Calculated properties

compound  system  method  remark  EB(O 1s) (adsorbate-free surface E_vac = 0, calibrated to one experimental line) [eV]  O 1s binding energy shift relative to the substrate peak [eV]
trimethylsilylated α-cristobalite SiO₂(101) (2.4 OSiMe3/nm², 2.4 OH/nm²)  surface O atom (bonded to H and Si, and to B of the adsorbate; 3.3 Å below the adsorbate-free surface's top heavy atom) beside intact adsorbed BCl3, coverage 0.61 per nm²  HSE06 ΔSCF on r²SCAN+rVV10 geometries  its lab check passed, but had no case like this; one of several forms of this termination; at best metastable, as a reacted form is lower  539.74  2.52